The (100) surface of MgZnF4 (P-421m) (4.7 Å film) was studied in SevenNet-l3i5 (machine-learned potential), where its γ_surf equals 0.54 J m⁻².
The (100) surface plane of theta-Al2O3 (5.8 Å film) was studied in GGA-PBEsol (remark: doubtful: it includes the strain energy of another functional's geometry), where its γ_surf equals 0.75 J m⁻². In experiments on Al2O3 (phase not stated), the mean surface energy is 0.9 J/m².
Phosphorus replacing carbon in Na5C3N6 (#229) (1 in 6) was studied in MACE-MPA-0 (machine-learned potential), where its ΔE_sub equals 1.32 eV.
The (110) surface plane of In (#229) (8.1 Å film) was studied in LDA, where its work function φ equals 4.19 eV. Experimentally, In (I4/mmm) has a work function of 4.16 eV.
Within PBE+D3(BJ), Bi4Sb4Te5Se7 (P2/m) is found to have a theoretical bandgap of 0.00 eV.
The (111) surface plane of SnF2 (#225) (16.7 Å film) was studied in HSE06@PBE, where its theoretical bandgap equals 4.17 eV.
Within r2SCAN+rVV10, a neutral tantalum vacancy in TaMoS3Te (#156) (24-atom cell, from the pure elements) (remark: doubtful: it includes the strain energy of another functional's geometry) is found to have a defect formation energy of 5.78 eV.
The (010) surface plane of W3Ge2Si4 (#12) (9.1 Å film) was studied in SCAN (remark: doubtful: it includes the strain energy of another functional's geometry), where its γ_surf equals 2.31 J m⁻².
Within r²SCAN, the (100) surface plane of InBAlAs3 (#44) (5.7 Å film) is found to have a γ_surf of 0.71 J m⁻².
Arsenic replacing silicon (site 1 of 5) in Si5C (#12) (1 in 20) was studied in GGA-PBE, where its density of electronic states g(E) within roughly 0.4 eV on either side of the Fermi level equals 0.142 states/eV per atom.
Within PET-OMat-S (machine-learned potential), LiFe2ZnAs2 (#51) is found to have a bulk modulus B of 95 GPa.
Within PET-OMat-S+D3(BJ) (machine-learned potential), the (110) surface plane of Rb2ClI (#123) (8.8 Å film) is found to have a γ_surf of 0.22 J m⁻².
The (110) surface plane of MoGeSi (#107) (4.6 Å film) was studied in GGA-PBEsol, where its work function φ equals 4.31 eV.
Within LDA, a neutral hydrogen vacancy (2-fold site) in BaTiTe2H2 (#25) (under +0.75% of biaxial strain in the (100) plane (on the ordered crystal's own axes), 24-atom cell) is found to have a theoretical electronic gap between occupied and empty levels of 0.000 eV.
Within MACE-MPA-0 (machine-learned potential), the (11-20) surface plane of In2Ga3As5 (#160) (8.3 Å film) is found to have a γ_surf of 0.46 J m⁻².
Co2NiSi6 (#71) was studied in LDA, where its cell volume per atom equals 12.4 Å^3/atom.